[HSE06-D3(BJ)//r2SCAN+rVV10] hydroxylated m-HfO2(-111) (2.3 terminal OH/nm², 2.3 bridging OH/nm²), reaction O-H* + MoO2Cl2 → O-MoO2Cl* + HCl at a full inhibitor layer of (dimethylamino)trimethylsilane (bound by SiMe3(NMe2) + H* → SiC3H9* + C2H7N; 3.1 per nm²), 1.31 nm² supercell (remark: not checked against measurements): reaction energy (from the separated reactants to the separated products) = 1.32 eV
[transition-state theory on optB88-vdW//r2SCAN+rVV10] bare W(110), H2 adsorbed on a full inhibitor layer of trimethoxy(phenyl)silane (bound by SiPh(OMe)3 → SiC9H13O3* + ½ H2; 1.3 per nm²), 1.48 nm² cell, gas at 10 Pa (remark: r2SCAN+rVV10 missed its lab check on layers' densities and losses; some of the layer's molecules broke further as it was packed): log10 of the equilibrium fractional coverage by the intact molecule, ignoring reactions (250 °C) = -7.5
[transition-state theory on optB88-vdW//r2SCAN+rVV10] clean TiN(100), MoCl5 adsorbed on a full inhibitor layer of octylphosphonic acid (bound by OctPO3H2 → PC8H18O3* + ½ H2; 5.0 per nm²), less one molecule per cell,, 1.78 nm² supercell (remark: not checked against measurements; each molecule is taken to wait as the bound ion; the adsorbed precursor is ionized, so this holds only at about one per cell; with estimated vibrations): Arrhenius activation energy of molecular desorption (400 °C) = 1.47 eV, log10 of the rate constant of molecular desorption in s⁻¹ (250 °C) = 2.6, log10 of the rate constant of molecular desorption in s⁻¹ (400 °C) = 5.8, log10 of the rate constant of molecular desorption in s⁻¹ (550 °C) = 7.8
[transition-state theory on rev-vdW-DF2//r2SCAN+rVV10] bare Ru(0001), reaction HfCp2Me2 → C12H15Hf* + H* (by C-H scission; HfCp2Me2 = bis(cyclopentadienyl)dimethylhafnium) at a full inhibitor layer of aniline (bound by aniline → C6H6N* + ½ H2; 1.9 per nm²), 1.57 nm² cell, gas at 10 Pa (remark: not checked against measurements; assumes that the H is carried off; with estimated vibrations): log10 of the net rate per site in s⁻¹, ignoring competing reactions (150 °C) = 2.1, log10 of the net rate per site in s⁻¹, ignoring competing reactions (250 °C) = 1.0, log10 of the net rate per site in s⁻¹, ignoring competing reactions (350 °C) = 0.3
[transition-state theory on rev-vdW-DF2//r2SCAN+rVV10] SiO2(101) (α-cristobalite, 4.9 Si-H/nm²), reaction Si-H* + Ru(PhEt)(Et-chd) → Si-Ru(Et-chd)(PhEt·H)* (Ru(PhEt)(Et-chd) = (1-ethyl-1,4-cyclohexadiene)(ethylbenzene)ruthenium), in-plane cell area 1.63 nm², pressure of the gas 10 Pa (remark: this method missed its lab check on sticking probabilities; a lower path may exist; with estimated vibrations): log10 of the rate constant of the reaction from the adsorbed state in s⁻¹ (250 °C) = -0.9
[r2SCAN+rVV10] clean (111) surface of copper, reaction C4H11O3Si* + H2O → Si(nBu)(OH)3 + OH* at a full inhibitor layer of butyltrihydroxysilane (bound by Si(nBu)(OH)3 → SiC4H11O3* + ½ H2; 5.4 per nm²), 1.48 nm² supercell: H-O distance at the transition state (a bond that the reaction forms) = 1.17 Å, O-H distance at the transition state (a bond that the reaction breaks) = 1.21 Å, O-Cu distance at the transition state (a bond that the reaction breaks, shorter of two) = 2.19 Å, O-Cu distance at the transition state (a bond that the reaction breaks, longer of two) = 2.33 Å, lower bound on the transition state's imaginary frequency = 193 cm-1, zero-point correction to the transition-state energy (relative to the separated reactants) = 0.01 eV